Relaxed structures from a DFT study of Au at the coincidence interface of Mo(110) with TiN(001)

They can include metastable forms and reference structures, such as a clean host or a free molecule. Learned potentials proposed many of the starting structures, and made any amorphous part.

A slab (AuMo70N40Ti40), relaxed in r2SCAN with the first 32 atoms held:
151
Lattice="8.1857 0 0 1.819 10.29 0 0 0 33.25" pbc="T T F"
N 4.089 0.005 12.863
N 6.086 2.062 12.922
N 3.911 8.238 12.922
N 8.182 0.005 13.041
Ti 6.168 0.064 13.035
Ti 4.034 2.011 12.991
Ti 6.02 4.098 13.034
Ti 3.977 6.202 13.034
Ti 5.963 8.289 12.991
Ti 3.829 10.236 13.035
N 2.019 2.01 13.082
Ti 8.172 2.113 13.133
N 4.009 4.092 13.115
N 8.086 4.113 13.121
Ti 1.993 4.152 13.093
Ti 8.005 6.148 13.093
N 1.911 6.187 13.121
N 5.988 6.208 13.115
Ti 1.825 8.187 13.133
N 7.979 8.29 13.082
Mo 4.084 3.924 15.32
Mo 5.913 6.376 15.32
Mo 2.296 1.404 15.428
Mo 7.701 8.896 15.428
Mo 7.676 1.217 15.636
Mo 5.024 1.285 15.592
Mo 6.889 3.854 15.612
Mo 3.108 6.446 15.612
Mo 4.973 9.015 15.592
Mo 2.321 9.083 15.636
Mo 1.295 3.851 15.683
Mo 8.702 6.449 15.683
Au 1.996 2.122 3.925
Ti 1.998 2.07 6.446
N 6.136 0.007 6.504
N 6.045 4.122 6.529
N 3.951 6.175 6.529
N 8.046 6.179 6.536
N 1.86 8.236 6.516
N 5.952 8.232 6.511
N 3.863 10.287 6.547
N 4.051 2.065 6.56
N 8.13 2.067 6.564
N 1.951 4.133 6.587
Ti 4.086 0.01 6.662
Ti 8.184 0.01 6.678
Ti 6.091 2.07 6.694
Ti 3.995 4.121 6.698
Ti 8.094 4.121 6.704
Ti 1.906 6.18 6.717
Ti 5.999 6.173 6.706
Ti 3.907 8.226 6.688
Ti 7.999 8.235 6.697
Ti 2.038 0.026 8.712
N 4.089 0.006 8.674
Ti 6.139 0.011 8.712
N 8.182 0.007 8.71
N 1.997 2.065 8.721
Ti 4.018 2.066 8.724
N 6.091 2.065 8.702
Ti 8.163 2.064 8.722
Ti 1.953 4.101 8.745
N 3.998 4.12 8.744
Ti 6.045 4.12 8.736
N 8.092 4.121 8.741
N 1.906 6.174 8.746
Ti 3.951 6.173 8.736
N 5.999 6.177 8.746
Ti 8.047 6.178 8.742
Ti 1.859 8.24 8.719
N 3.905 8.24 8.701
Ti 5.953 8.237 8.719
N 8.001 8.237 8.731
Ti 4.087 0.007 10.827
Ti 6.101 2.059 10.842
Ti 3.895 8.24 10.843
N 2.037 0.007 10.874
N 6.14 0.005 10.871
Ti 8.183 0.007 10.859
Ti 1.988 2.059 10.92
N 4.04 2.065 10.875
N 8.141 2.062 10.908
N 1.951 4.119 10.935
Ti 3.994 4.116 10.905
N 6.047 4.125 10.902
Ti 8.098 4.112 10.879
Ti 1.899 6.187 10.881
N 3.951 6.176 10.903
Ti 6.003 6.182 10.905
N 8.047 6.18 10.93
N 1.856 8.238 10.904
N 5.955 8.236 10.871
Ti 8.007 8.245 10.876
Mo 4.089 0.005 17.676
Mo 3.177 2.599 17.727
Mo 5.879 2.579 17.711
Mo 4.998 5.15 17.71
Mo 4.118 7.72 17.711
Mo 6.82 7.7 17.727
Mo 1.367 0.044 17.779
Mo 0.46 2.551 17.788
Mo 2.303 5.143 17.767
Mo 7.694 5.156 17.767
Mo 9.537 7.749 17.789
Mo 8.631 10.255 17.778
Mo 2.294 1.281 19.977
Mo 4.994 1.294 19.978
Mo 7.707 1.29 19.986
Mo 1.357 3.856 19.975
Mo 4.102 3.859 19.971
Mo 6.817 3.865 19.972
Mo 3.18 6.435 19.973
Mo 5.895 6.44 19.971
Mo 8.64 6.443 19.975
Mo 2.29 9.01 19.986
Mo 5.003 9.006 19.978
Mo 7.703 9.019 19.977
Mo 1.355 0.01 22.209
Mo 6.823 0 22.209
Mo 0.462 2.577 22.199
Mo 3.175 2.584 22.21
Mo 5.884 2.556 22.21
Mo 4.999 5.15 22.195
Mo 7.719 5.138 22.184
Mo 2.278 5.161 22.184
Mo 4.114 7.744 22.211
Mo 6.822 7.715 22.21
Mo 9.535 7.723 22.199
Mo 4.089 0.005 22.25
Mo 2.282 1.272 24.448
Mo 7.692 1.313 24.428
Mo 1.339 3.866 24.418
Mo 4.105 3.855 24.436
Mo 6.825 3.875 24.383
Mo 3.172 6.424 24.383
Mo 5.892 6.444 24.436
Mo 8.658 6.434 24.418
Mo 2.305 8.986 24.428
Mo 7.715 9.028 24.448
Mo 4.991 1.313 24.472
Mo 5.006 8.986 24.473
Mo 3.044 2.577 26.509
Mo 8.61 2.614 26.515
Mo 1.389 7.686 26.515
Mo 6.954 7.723 26.509
Mo 1.165 0.108 26.578
Mo 2.333 5.09 26.559
Mo 7.665 5.211 26.559
Mo 8.832 10.192 26.578
Mo 5.408 4.019 26.748
Mo 4.588 6.288 26.749
